{"compound": "Na4MgTeO6", "space_group": "C2, #5", "system": "antimony-for-tellurium substitution, in the growth environment that most promotes this defect", "method": "r²SCAN with HSE06 band edges", "remark": "further charges may be stable", "formation energy for EF in the middle of the band gap [eV]": 0.32}
{"compound": "Ca2Au3GaAl4", "space_group": "P-4m2, #115", "system": "(001) slab, Ca-terminated, with Au beneath and, on the other side, Al-terminated, with AuGa beneath", "method": "r²SCAN", "mean specific surface energy [J m-2]": 1.23, "mean tensile surface stress τ (in-plane average) [N/m]": 0.2}
{"compound": "Tb7RhI12", "space_group": "R-3, #148", "system": "hydrogen interstitial defect, in the growth environment that most promotes this defect", "method": "r²SCAN+rVV10 with HSE06 band edges", "remark": "further charges may be stable", "formation energy for EF in the middle of the band gap [eV]": 0.52}
{"compound": "ZrCl4", "space_group": "P2/c", "system": "(010) surface, ending in 2 Cl over Zr", "method": "r²SCAN+rVV10", "specific surface energy [J m-2]": 0.10}